Simulation summary

| formula | case | method | remark | Mo–O bond length [angstrom] | minimum bond distance r_min(Mo–Mo) [angstrom] | largest bonded Mo–Mo distance [angstrom] | Mo–O(ads) bond length [angstrom] | Mo–Ru(ads) bond length [angstrom] |
|---|---|---|---|---|---|---|---|---|
| Mo(110), with half a layer of O in threefold hollows (2×1) | surface Mo atom (bonded to O and 10 Mo, and to O and Ru of the adsorbate; 1.1 Å below the adsorbate-free surface's top heavy atom) beside reacted RuO4 (split into O3Ru (on Mo) and O (on Mo)), coverage 0.89 per nm² | r2SCAN+rVV10 | other products may be lower | 2.05 | 2.61 | 3.21 | 2.05 | 2.73 |